Li$_{2}$FeAlO$_{4}$ [Pmn2$_{1}$], N incorporated on the O sublattice (site 2 of 3), 1-in-16 replacement
functional: SCAN
total magnetic moment per cell: 19 μ_B
maximum local spin moment: 4.036 μ_B